When Td-tungsten diselenide is calculated with HISS (remark: doubtful: it includes the strain energy of another functional's geometry), the energy relative to the trigonal prismatic (2H) structure is 105.9 meV/atom.